Formula & Space group & Case & Method & Electron work function [eV] \\
\hline
hexagonal PtTa₂C(101̄2) surface & P6₃/mmc, hexagonal & - & DFT (r2SCAN) & 3.96 \\
cubic antiperovskite ZnNi₃N(111) surface & - & non-spin-polarized & DFT (PBEsol) & 5.46 \\
tetragonal PdTa₂Hf₂Se(001) surface & P4/nmm, tetragonal & - & rev-vdW-DF2 & 4.12 \\
tetragonal Ru₂SrAs₂(001) surface & I4/mmm, tetragonal & - & DFT (r2SCAN) & 1.56 \\
rhombohedral Tc₄Ti₂Sc(101̄0) surface & R3̄m, rhombohedral & - & DFT (r2SCAN) & 3.82 \\
monoclinic Mo₆AgTe₆(201̄) surface & C2/m, monoclinic & - & r2SCAN+D4 & 4.94 \\
Li17Mg18Ni4 & I4/mmm & (001) surface & DFT (r2SCAN) & 2.96 \\
cubic Zr₄ON₃(110) surface & Pm3̄m, cubic & - & DFT (PBEsol) & 2.71 \\
orthorhombic CoWB(013) surface & Pnma, orthorhombic & non-spin-polarized & DFT (r2SCAN) & 4.75 \\
rhombohedral PtTe₈(011̄5) surface & R3̄, rhombohedral & - & r2SCAN+rVV10 & 4.85 \\
tetragonal IrPd₂O₆(110) surface & P4₂/mnm, tetragonal & - & DFT (PBEsol) & 6.71 \\
orthorhombic Zn₂CuCa₂SrSi₃(011) surface & Cmcm, orthorhombic & - & DFT (LDA) & 3.82 \\